CrZrSi₄C₆ (Pmm2) by HSE06 -> calculated energy band gap 0.00 eV
ordered Ba₀.₇₅Ca₀.₂₅O (Cmmm) by LDA -> calculated energy band gap 1.50 eV
rocksalt KBr (Fm3̄m), uniaxial ε_[111] = +3%, ε⊥ = 0 by r2SCAN -> calculated energy band gap 4.99 eV; vs experiment: unstrained KBr (Fm-3m): band gap = 7.6 eV
GaAlS3 (Cmc21), -1.5% biaxial strain in the (010) plane by PBE0 -> calculated energy band gap 4.42 eV
RbZnP (P-6m2) by HSE06 -> calculated energy band gap 1.36 eV
Cs₆TeSO₈F₂ (F4̄3m), +3% isotropic strain within the (111) plane by r2SCAN -> calculated energy band gap 2.84 eV
Zn₄Hg₃CdS₈ (P3m1) by HSE06 -> calculated energy band gap 1.30 eV
Cu2Tl2SiGeSe8 (C2), on the lattice of Cu2In2SiGeSe8 by HSE06 -> calculated energy band gap 1.24 eV
TlCaO₆I (P312), with the lattice vectors of BaTlO₆I by PBEsol -> calculated energy band gap 1.30 eV
ordered PbSe₀.₈Te₀.₂ (P6̄m2) by HSE06 -> calculated energy band gap 1.23 eV
Hf₄BC₃ (Pm3̄m), uniaxial ε_[111] = +2.4%, ε⊥ = 0 by LDA (VWN) -> calculated energy band gap 0.00 eV
Ga₅In₂PSb₆ (R3m), uniaxial strain ε = +2.4% along [0001] by HSE06 -> calculated energy band gap 0.00 eV